Ba4Zr2HfPbO12 [I4/mmm]; r2SCAN meta-GGA; mixing energy relative to Ba2ZrPbO6 and Ba2ZrHfO6 in the P4/mmm structure -4.895 meV per atom